The (2 0 1) surface of BaSn(AsO4)2 (space group C2/m, no. 12) was studied in r²SCAN, where its surface energy equals 0.72 J m⁻².